Computed values

When the reaction SiHCl* → SiCl* + H* on Si-terminated CoSi2(111) is calculated with RPBE//rev-vdW-DF2, the reaction barrier measured from the adsorbed reactant is 0.88 eV. When the reaction CH3OH* → CH3* + OH* on Ru(10-15) is calculated with r²SCAN+rVV10//rev-vdW-DF2 (remark: the same calculation in rev-vdW-DF2 missed its lab check; a lower path, on which other bonds change too, may exist), the reaction barrier measured from the adsorbed reactant is 1.24 eV and the transition-state energy relative to the gas-phase reactant is 0.04 eV. When MoO₂F₂(a) → MoOF₂(a) + O(a) on the Mo(110) surface with a preadsorbed hydrogen density of 10.7 atoms/nm² (1.12 nm² cell) is calculated with RPBE//rev-vdW-DF2 (remark: only an estimate, as no saddle converged), the reaction barrier measured from the adsorbed reactant is 0.27 eV and the transition-state energy relative to the gas-phase reactant is -1.65 eV. When the reaction Al(N(CH3)2)(CH3)* → Al(N(CH3)2)* + CH3* on Al/Sc-terminated Al3Sc(111) is calculated with RPBE//rev-vdW-DF2, the reaction barrier measured from the adsorbed reactant is 1.19 eV. When the reaction cyclo[C(CH2CH3)CH2CH2CHCH]* → EtCpH* + H* on Rh(111) (EtCpH: 1-ethylcyclopentadiene) is calculated with r²SCAN+rVV10//rev-vdW-DF2 (remark: the same calculation in rev-vdW-DF2 missed its lab check; the slab's lower magnetic state isn't used), the reaction barrier measured from the adsorbed reactant is 0.36 eV. When the reaction chd* → cyclo[CH2CHCHCHCHCH]* + H* on Si-terminated hexagonal MoSi2(10-11) (chd: 1,3-cyclohexadiene) is calculated with optB88-vdW//rev-vdW-DF2 (remark: the same calculation in rev-vdW-DF2 missed its lab check), the reaction barrier measured from the adsorbed reactant is 1.22 eV and the transition-state energy relative to the gas-phase reactant is -0.24 eV. We ran RPBE//rev-vdW-DF2 on HCN* → CN* + H* on the Si-terminated C54-TiSi₂(111) surface and found that its reaction barrier measured from the adsorbed reactant is 1.40 eV and its transition-state energy relative to the gas-phase reactant is 0.65 eV. We ran optB88-vdW//rev-vdW-DF2 on NH* → H* + N* on NH-precovered Ir(111) (5.8 NH/nm²) (1.03 nm² cell) (remark: the same calculation in rev-vdW-DF2 missed its lab check on clean surfaces' barriers; the layer rearranges into a higher form than its reference, and a lower one may exist) and found that its reaction barrier measured from the adsorbed reactant is 0.99 eV, its Ea,rev (from separately adsorbed products) is 0.97 eV and its coverage-induced shift of the transition-state energy from its clean-surface value, both relative to the gas phase is 0.64 eV.